First-principles data

| Crystal | Symmetry | Theory | Result |
|---|---|---|---|
| ScPt2In | I-4m2 | AM05 | V/N 17.0 Å³/atom |
| CsMgAuSeS | C2/m | TASK | conduction-band effective mass 0.48 m_0 |